DFT results

CHCC* → CH* + C2* on Mo(110) | RPBE//rev-vdW-DF2 | activation energy from the adsorbed reactant: 0.48 eV
gaseous RuO(NH2NH)F3 | PBE0-D3(BJ)//ωB97X-D3(BJ) | ET − ES: 26.6 kJ/mol